We ran r2SCAN meta-GGA on a Sr3Ga4(010) slab (space group Immm, orthorhombic) (d_slab = 11.8 Å) and found that its average DOS within approximately ±0.2 eV of the Fermi level is 0.682 states/eV per atom.